Crystal  Space group  Case  Functional  Remark  Result
Pd8Cd7AuBi2  C2  -  PBEsol  -  theoretical Eg 0.00 eV
Co4Pd2Ni  R3m  (11-20) surface, 5.1 Å film  r2SCAN  -  magnetic moment 1.32 μB/atom
Sr2Au2Sb  P4/mbm  -  optB88-vdW  -  electronic DOS in a window of about ±0.4 eV centered on the Fermi energy 0.450 states/eV per atom
Fe₄As₄Te₃Se  P1, #1  -  PET-OMat-S (machine-learned potential)  -  polycrystalline shear modulus in the Voigt-Reuss-Hill approximation 79.79 GPa; polycrystalline Young's modulus (Hill) 197.6 GPa; ω_max(Γ) of the simulation cell 331.5 1/cm; formation energy referenced to the P21/c phases of FeAsTe and FeAsSe 13.09 meV atom⁻¹; Poisson's ratio νH in the Hill approximation 0.238; polycrystalline longitudinal sound velocity 5.483 km s⁻¹
NbFe₂Pd  P4/mmm, #123  Nb_Fe (q = 0), vs. pure elements, 32 atoms/cell  BEEF-vdW  doubtful: it includes the strain energy of another functional's geometry  formation energy 1.09 eV
LiFeO₃  Pnna, #52  -  PBEsol+DMFT  not the ground state  largest long-lived d-shell local moment in the paramagnetic state 2.801 μ_B; largest instantaneous d-shell magnetic moment 3.074 μ_B
Rb₂InBiI₆  Fm3̄m, #225  -  r2SCAN-L  -  me* 0.12 m_0
TiRh3  Pm-3m  Au substituting for Rh, 1 in 24  HSE06  -  electronic DOS in a window of about ±0.4 eV centered on the Fermi energy 0.524 states/eV per atom
W₆PtNi  P4/mmm, #123  Fe_Ni, site fraction 1/4  r2SCAN  -  electronic DOS in a window of about ±0.4 eV centered on the Fermi energy 0.763 states/eV per atom; spin polarization ratio near the Fermi energy -4.63 %; highest spin moment of any atom 2.617 μ_B
NbPd₃Zn₂  P4/mmm, #123  Mo_Nb, site fraction 1/4  r2SCAN+SOC  doubtful: it includes the strain energy of another functional's geometry  substitution energy 0.78 eV
Ti₂RuB₂  P4/mbm, #127  Ru_Ti (q = 0), vs. pure elements, 30 atoms/cell  MS0  doubtful: it includes the strain energy of another functional's geometry  formation energy 2.46 eV
Hf₂Nb₃C₂N₃  C2/m, #12  (100) slab, 9.2-Å-thick slab  optB88-vdW  -  electronic DOS in a window of about ±0.2 eV centered on the Fermi energy 0.556 states/eV per atom
delafossite YCuO₂  R3̄m, #166  Rh_Cu, site fraction 1/7  PBEsol  -  total spin moment ms of the cell 2 μ_B; highest spin moment of any atom 1.222 μ_B
RbO₂  C2/c, #15  (010) slab, 9.0-Å-thick slab  r2SCAN+D3(BJ)  -  surface formation energy 0.36 J m-2
Ba₃Hf₃As₅P  Cm, #8  -  r2SCAN  -  formation enthalpy -1.29 eV atom⁻¹
In₄TeSe₂S  Pm, #6  Pb_In (site 4 of 8), site fraction 1/16  r2SCAN+D3(BJ)  -  substitution energy 1.37 eV
HgZnSe₂  I4̄2d, #122  -  mBEEF  -  theoretical width of the largest electronic gap close to EF 0.527 eV; theoretical HOMO-LUMO energy gap ΔEHL 0.527 eV
BaAuSn  P6̄m2, #187  (112̄0) slab, 4.9-Å-thick slab  SG4  doubtful: it includes the strain energy of another functional's geometry  surface formation energy 0.69 J m-2
Sn2PtSe6  P-31m  -  r2SCAN+rVV10+SOC  -  theoretical Eg 1.02 eV
Zr₂In  P6₃/mmc, #194  -  PET-OMAD-S (machine-learned potential)  -  formation enthalpy -0.31 eV atom⁻¹
Sc₆Ru₅Sn  Immm, #71  (001) slab, 20.3-Å-thick slab  PBEsol  -  work function Φ 4.00 eV
In₅GaSe₆  P3m1, #156  Si_In (site 2 of 5), site fraction 1/20  r2SCAN+D3(BJ)  -  unit-cell parameter a 3.977 angstrom; lattice constant c 24.98 angstrom; doped-site bond distance d_avg, averaged over the 4 nearest neighbours 2.424 angstrom; relative variation of the volume per atom -0.592 %
GaBNP  C2/m, #12  -  HISS+SOC  -  theoretical Eg 2.44 eV
Si₃GeS₄Se₄  P1, #1  -  HSE06+D3  -  formation energy referenced to the P21/c phases of SiSSe and GeSSe -0.064 meV atom⁻¹